- rhombohedral LaScAl$_{2}$O$_{6}$ [R32, rhombohedral]: GGA-PBE V/N 10.5 A^3/atom